Simulation summary

Formula  Symmetry  Case  Theory  Remark  ⁸⁹Y isotropic hyperfine coupling constant [MHz]  ⁸⁹Y uniaxial hyperfine constant (A∥ − a_iso)/2 [MHz]
cubic yttria  Ia-3, No. 206  N_O-N_O pair, charge +3, spin 1/2, about C1 symmetry, nucleus: Y with 5 O at 2.15 to 2.31 Å and 1 N at 2.62 Å, 3.35 Å from the atom with the most spin  DD-PBE0 on HSE06 geometries  the isotropic part lacks core polarization  -8.94  -1.76